DFT results

Compound	Case	Theory	CBM effective mass [m_0]
CaIrO3-type magnesium metagermanate	-0.5% biaxial strain in the (001) plane	LDA	0.30